Simulation summary

According to PBEsol, Co substituting for Si at the (101) twin boundary in MnP-type NiSi (0.99 solute atoms per nm²) (remark: a lower structure may exist) has a μ(Co solute) of 1.02 Bohr magnetons.